- Mn-Ni compound MnNi7 in Fm-3m, #225, (100) facet: r2SCAN meta-GGA surface energy 2.48 J/m²
- LaHTe in P-6m2, #187, temperature: 900, bands: hse06, carriers: electrons, doping: 19: strained cells' stresses (r2SCAN) longitudinal modulus, as AMSET was given it 123 GPa
- zinc cobalt sulfide (ZnCoS2) in R3m, #160: r2SCAN+rVV10 shear modulus 35 GPa, Young's modulus 91 GPa
- cesium protactinium uranium oxide (Cs2PaUO6) in Fm-3m, #225: r2SCAN meta-GGA (remark: the magnetic order is undecided) largest atomic moment 0.93 μB, magnetisation 0.07 T, lead of parallel spins over the best other order 0.0 meV per magnetic atom
- Sc3Ir4In in Im-3m, (211) surface: r2SCAN meta-GGA surface energy 2.11 J/m²
- magnesium zirconium nitride (MgZr2N3) in I4/mmm, #139: r2SCAN meta-GGA density 5.94 g/cm³, energy above competing phases 23 meV/atom, cohesive energy 6.30 eV/atom, states at Fermi level 0.17 per eV per atom
- technetium germanide (Tc11Ge) in Pmm2, #25, non-spin-polarized: r2SCAN meta-GGA energy of formation -0.05 eV per atom
- SrCa(O2)2 in C2, gap: G0W0: the Bethe-Salpeter equation (on r2SCAN's bands, from G0W0's gap) calculated photon energy of the first bright exciton (counted from G0W0's gap) 5.93 eV
- potassium tungsten sulfide (KW3S3) in P63/m, #176: r2SCAN meta-GGA contrast of the reflectance between polarisations at 555 nm 8 points
- molybdenum osmium boride (MoOs3B4) in P-6m2, #187: r2SCAN meta-GGA bulk modulus 349 GPa
- hafnium zirconium oxide (Hf2ZrO3) in P-62m, #189, temperature: 300: HSE06 hybrid DFT lattice thermal conductivity in its best direction at 300 K by the Boltzmann equation in HSE06 30.84 W/(m K), mean lattice thermal conductivity with one isotope of each element at 300 K by the Boltzmann equation in HSE06 31.24 W/(m K), share of the heat-carrying phonons' scattering that is by four-phonon collisions at 300 K by the Boltzmann equation in HSE06 3.1 %, free path beyond which half of the heat is carried at 300 K by the Boltzmann equation in HSE06 86.4 nm, lattice thermal conductivity along a at 300 K by the Boltzmann equation in HSE06 29.05 W/(m K), lattice thermal conductivity along b at 300 K by the Boltzmann equation in HSE06 29.05 W/(m K)
- NaLaAl4Si4 in P-3m1: r2SCAN meta-GGA density 2.93 g/cm³, energy above competing phases 13 meV/atom, cohesive energy 4.07 eV/atom, states at Fermi level 0.18 per eV per atom
- copper gold tantalum telluride (Cu2AuTaTe4) in P-42m, #111: DD-r2SCANH with spin-orbit coupling calculated band gap 1.41 eV
- Ca2InO(OH)3 in R3m: HSEsol calculated least direct gap 2.01 eV, density 3.37 g/cm³, energy above competing phases 78 meV/atom
- platinum tin oxide (PtSnO4) in P-421m, #113: HSE06 hybrid DFT lattice thermal conductivity along a at 300 K by the Boltzmann equation in HSE06 30.55 W/(m K), lattice thermal conductivity along b at 300 K by the Boltzmann equation in HSE06 30.55 W/(m K), lattice thermal conductivity along c at 300 K by the Boltzmann equation in HSE06 43.45 W/(m K), free path beyond which half of the heat is carried at 300 K by the Boltzmann equation in HSE06 85.2 nm, mean lattice thermal conductivity with one isotope of each element at 300 K by the Boltzmann equation in HSE06 36.02 W/(m K), share of the heat-carrying phonons' scattering that is by four-phonon collisions at 300 K by the Boltzmann equation in HSE06 10.0 %
- AgAl2Ge2As5 in C2, #5: r2SCAN meta-GGA density 4.85 g/cm³, energy above competing phases 57 meV/atom, cohesive energy 3.44 eV/atom
- Cu2InGaO4 in P-3m1: DD-r2SCANH with spin-orbit coupling calculated band gap 2.34 eV
- PbGe3O8 in Cmmm, #65: r2SCAN meta-GGA net moment 0.00 μB per atom
- Hf3ZrO8 in P1: r2SCAN meta-GGA density 9.33 g/cm³, energy above competing phases 20 meV/atom, cohesive energy 7.73 eV/atom
- Cr2O4F in P4/n: HSE06 hybrid DFT calculated band gap 2.77 eV
- bismuth zinc aluminum selenide (BiZnAlSe4) in P4/nnc, #126: HSE06 hybrid DFT calculated least direct gap 1.13 eV
- lithium zinc oxide (Li2Zn3O4) in I-43m, #217: r2SCAN meta-GGA bulk modulus 118 GPa
- NiTeO3 in R-3, #148: r2SCAN+U density 5.12 g/cm³, energy above competing phases 18 meV/atom
- CdIn2SiTe4 in I-42m, #121: HSE06 with spin-orbit coupling calculated band gap 0.38 eV